Computed values

Hf2WTiO8(010) (space group #44) (10.1 Å thick film) was studied in r2SCAN, where its mean nearest-neighbour distance equals 1.957 Å, its slab thickness between the outermost nuclei equals 9.277 Å and its minimum nearest-neighbour distance equals 1.817 Å.
Phosphorus incorporated on the sulfur sublattice (P_S) (site 3 of 4) in RbSbS2 (space group #2) (1 in every 16 substituted) was studied in TASK, where its total spin magnetic moment of the cell equals 1.005 Bohr magnetons and its maximum local spin moment equals 0.336 Bohr magnetons.
Sn4BiTe5 (space group #87) was studied in r2SCAN, where its density of states N(E) averaged over approximately EF ± 0.2 eV equals 0.447 states/eV per atom.
Within r²SCAN+D3(BJ), Mo substituting for Ta in KTaO3 (space group Pm-3m) (1 in 8) (remark: doubtful) is found to have a total spin magnetic moment of the cell of 0.333 Bohr magnetons and a maximum local spin moment of 0.188 Bohr magnetons.
Within r2SCAN, a neutral missing tin atom (V_Sn) in YAu4Sn (space group #123) (vs. pure elements, 24 atoms/cell) is found to have an E_form of 0.8 eV.
ilmenite cadmium metastannate (space group #148) was studied in PBEsol+D3, where its theoretical band gap equals 1.1 eV. In experiments on it, the band gap is 3.07 eV (ilmenite).
Hf4CoP(101) (space group #124) (8.1 Å thick film) was studied in SOGGA, where its density of states N(E) averaged over approximately EF ± 0.2 eV equals 0.931 states/eV per atom.
NbMoB (space group #11) was studied in r2SCAN, where its a-axis length equals 3.254 Å, its lattice parameter b equals 3.170 Å, its cell length c equals 7.662 Å, its ρ equals 8.583 g/cm^3, its mean nearest-neighbour distance equals 2.263 Å and its mean nearest-neighbour (NN) distance of molybdenum for a coordination number of 9 equals 2.746 Å.